Computed values

Crystal  Symmetry  Method  Result
monoclinic Ca2CrO12Re2  #15  r²SCAN  net magnetization 0.00 μB per atom
orthorhombic CdF12Mg3V2  #35  r2SCAN+U  compression modulus 102 GPa